Within r2SCAN+rVV10 with HSE06 band edges, CuBSe$_{2}$(103) covered by In(001) (remark: this method failed a lab check: a barrier's change between two metals on one substrate) is found to have an n-type Schottky barrier of 1.16 eV and a p-type Schottky barrier of 1.19 eV.

CaF$_{2}$(110) covered by NdPt$_{2}$(110) was studied in r2SCAN+rVV10 with HSE06 band edges (remark: this method failed a lab check: a barrier's change between two metals on one substrate; 4f levels left out), where its n-type Schottky barrier equals 2.78 eV and its p-type Schottky barrier equals 6.71 eV.